Calculated properties

rock salt AgCl was studied in PBEsol with ACBN0's U's, where its average p-shell U value of the most electronegative anion from the ACBN0 functional equals 2.7 eV.
Within PBEsol with ACBN0's U's, Tl2Si2O7 in C2/m, #12 is found to have an average p-shell U value of the most electronegative anion from the ACBN0 functional of 8.0 eV.